DFT results

| Crystal | Space group | Case | Method | Remark | Result |
|---|---|---|---|---|---|
| GeSi₂ | P3m1, no. 156 | +2% strain along [0001], no Poisson relaxation | PW91 | - | conduction-band effective mass 0.29 m0 |
| MnSe₂ | Pa3̄, no. 205 | - | DFT-PBEsol | - | a-axis lattice constant 5.792 angstrom; density ρ 7.276 g/cm^3; avg. NN distance r_NN 2.396 angstrom |
| Sn₃Ge₆Si | R3m, no. 160 | - | DFT-PBEsol | - | a-axis lattice constant 4.189 angstrom; lattice parameter c 51.27 angstrom; density ρ 5.243 g/cm^3; avg. NN distance r_NN 2.515 angstrom |
| HfSiN2O | Cm | - | SCAN | doubtful: it includes the strain energy of another functional's geometry | formation enthalpy -2.04 eV atom⁻¹ |